Simulation summary

the product complex of the gas-phase ligand exchange WOCl4 + Ga(CH3)3 → WO(CH3)Cl3 + Ga(CH3)2Cl, singlet by ωB97X-D3(BJ) -> r_Ga–Cl (bond formed during the reaction) 2.32 Å, Ga-Cl MBO (bond formed on reaction) 0.58
an intermediate of the gas-phase ligand exchange HfCl4 + Ga(CH3)3 → Hf(CH3)Cl3 + Ga(CH3)2Cl, singlet, with both the old and the new bonds, off the path by ωB97X-D3(BJ) -> r_Ga–Cl (bond formed during the reaction) 2.40 Å, Ga-Cl MBO (bond formed on reaction) 0.48